DFT results

Within r²SCAN+rVV10//rev-vdW-DF2, the dissociation step *I2 → 2 *I on the (110) facet of NiAl terminated by both Al and Ni (remark: the same calculation in rev-vdW-DF2 missed its lab check; no saddle, as the path falls straight to the products; a reactant or product has no intact minimum) is found to have an E_max(proposed path) − E(gas-phase reactant) of -1.50 eV.
Within HSE, F on O's site next to Li on Ga's site in β-Ga2O3 (space group C2/m) (charge +1, spin 1, on the Ga site with 4 O at a mean 1.84 Å and the O site with 3 Ga at a mean 1.91 Å, about Cs symmetry, nucleus: Ga with 4 O at 1.82 to 1.89 Å, 1.89 Å from the atom with the most spin, mean of 2 alike) (remark: the isotropic part lacks core polarization) is found to have a smallest-magnitude principal value of the ⁶⁹Ga hyperfine tensor of -38.1 MHz, an intermediate-magnitude principal value of the ⁶⁹Ga hyperfine tensor of -39.6 MHz and a gallium-69 hyperfine parameter along the principal axis of strongest coupling of -40.4 MHz.